Calculated properties

Calculations on Ir_Fe (site 1 of 2) in hexagonal BaFeO3 (1 out of 6) with r2SCAN+rVV10 yield an electronic density of states near the Fermi level (within about 0.4 eV) of 0.189 states/eV per atom, an electron spin polarization in an energy window around EF of -20.81 %, a total spin magnetic moment of the cell of 22.98 Bohr magnetons and a max. atomic spin moment ms of 3.912 Bohr magnetons. Calculations on Ag_Mo (next to 4 Nb and 4 W) in Nb3W2Mo4 in P-3m1 (1 out of 16) with r2SCAN+SOC (remark: doubtful: it includes the strain energy of another functional's geometry) yield a ΔE_sub of 2.33 eV. With DFT-LDA, we obtain for a nanosheet of SiBiTe3 in P-31m (2 ML) a CBM effective mass of 0.11 m₀. With HSE06 hybrid DFT, we obtain for Ga3Al3Sb2PAs3 in Cm a lattice constant a of 7.091 Å, a b lattice parameter of 12.29 Å, a length of lattice vector c of 7.093 Å, a density of 4.495 g/cc, a nearest-neighbor distance averaged over all atoms of 2.455 Å and a β (conventional cell) of 109.4 °.